Simulation summary

quartz (SiO2) in P3_221, Al_Si-S_O pair, charge +3, C1 symmetry, atom: the defect's S, with 2 O as neighbours
functional: r²SCAN
remark: the structure may be metastable in r2SCAN
on-site IFC along the stiffest principal axis (rest of the lattice fixed): 38.2 eV/Å²
self-force constant along the middle principal axis with the rest of the lattice frozen: 16.3 eV/Å²
on-site force constant along the softest direction (all other atoms fixed): 9.32 eV/Å²